Simulation summary

MS-B86bl run on LaPd3Au2 (P6/mmm, no. 191) finished: N(E) within ~0.2 eV of EF = 0.405 states/eV per atom
DFT-r2SCAN run on ordered La3Zn0.5Cd1.5 (Amm2, no. 38) finished: cell volume per atom = 31 Å³ per atom
HISS run on CrPb4 (Im-3m) (remark: not the ground state) finished: N(E) within ~0.2 eV of EF = 0.468 states/eV per atom, spin polarisation near the Fermi level = 23.78 %, largest atomic spin magnetic moment = 4.112 μB
SevenNet-l3i5 (machine-learned potential) run on InAl4Sb4P (Cm, no. 8) finished: speed of sound (longitudinal, polycrystalline) = 4.234 km s⁻¹, transverse wave speed cT in a polycrystalline solid = 2.181 km s⁻¹, θD^el = 236.2 K